| compound | symmetry | system | functional | mean Ge–neighbor distance (7 nearest neighbors) [angstrom] |
|---|---|---|---|---|
| triclinic GeHfO<sub>8</sub>Zr<sub>2</sub> | P1 | (2,2) superlattice | GGA-PBE | 2.153 |